Compound & Space group & System & Functional & Remark & Result \\
\hline
Cd2K2O4Sr & C2/m & - & LDA & doubtful: it includes the strain energy of another functional's geometry & ΔE_f -1.76 eV atom⁻¹ \\
AsMgRu & Pnma & neutral As self-interstitial (As_{i}), 24-atom supercell, referenced to the pure elements & MACE-MPA-0 (machine-learned potential) & - & formation enthalpy 2.29 eV \\
La2MnPt9 & P4/mmm & neutral Mn-on-Pt antisite (Mn_{Pt}) (site 1 of 4), supercell size: 24 atoms & PBEsol & - & DOS near E_F (about ±0.4 eV) 0.618 states/eV per atom; spin polarization near E_F 20.79 %; total spin magnetic moment of the cell 13.11 μB; maximum site-projected spin moment 3.811 μB \\
TaSn2PtSe8 & P3m1 & Ga substituting for Sn (site 2 of 2), 25% Ga & MS1 & - & DOS near E_F (about ±0.4 eV) 0.324 states/eV per atom \\